We ran optB88-vdW on TiMnRhSn (space group F-43m) (on the lattice of TiMnRhGe) and found that its maximum local spin moment is 0.000 μB.